Computed values

DFT (PBEsol) run on L12 Pd3Pt (space group #221) finished: volume = 14.7 Å³/atom
PBE+D3 run on ordered LiGa0.5Al0.5O2 (space group #12), (001) biaxial strain, ε = +1% finished: volume = 8.6 Å³/atom